{"formula": "famatinite Cu3SbS4", "sg": "I-42m", "case": "uniaxial ε_[110] = +1.6%, ε⊥ = 0", "xc": "r²SCAN", "DOS within ~0.2 eV of EF [states/eV per atom]": 0.159, "strain energy [meV per atom]": 1.674, "axial stress under uniaxial loading (tensile positive) [GPa]": 1.891}
{"formula": "VTiSe3Te", "sg": "Pm", "xc": "rev-vdW-DF2", "average volume per atom [Å³ per atom]": 22.0}